Computed values

| Compound | System | Method | Remark | Cl 2p3/2 core-electron binding energy shift (ΔCEBE) relative to Cl bound to H in an isolated HCl molecule [eV] | ΔBE_initial(Cl 2p3/2) vs. Cl bonded to H in HCl(g) [eV] | Cl 2p3/2 BE shift due to final-state effects, referenced to Cl bound to H in HCl vapor [eV] |
|---|---|---|---|---|---|---|
| hydroxylated monoclinic HfO2(-111) surface (2.3 terminal OH/nm², 2.3 bridging OH/nm²) | Cl atom (in Cl3HMoO; bonded to Mo) of the adsorbed product of the step O-MoCl4* + H2O → O-MoCl3(OH)* + HCl (earlier: MoCl5 binds at O-H and loses Cl as HCl), θ = 0.76 nm⁻² | r²SCAN ΔSCF on r²SCAN+rVV10 geometries | not checked against measurements; the product may have lower forms | -3.72 | -0.94 | -2.78 |